Calculated properties

## Al2 O3 (11-20) in #160, 6.0 Å film
LDA results
remark: doubtful: it includes the strain energy of another functional's geometry
surface energy: 1.50 J/m²
experiment: Al2 O3 (phase not stated): mean surface energy = 0.905 J/m² (polycrystal)

## As1 Ga3 N2 (100) in #44, 6.9 Å film
LDA results
remark: doubtful: it includes the strain energy of another functional's geometry
surface energy: 1.03 J/m²